Computed values

| crystal | case | theory | remark | change in electron barrier height upon doping [eV] |
|---|---|---|---|---|
| Ga in place of Si at the interface of Sc3Si5(11-20) on Si(001) | 0.56×10¹⁴ per cm² | DFT (r2SCAN) | an idealized interface; this method failed its lab check | 0.05 |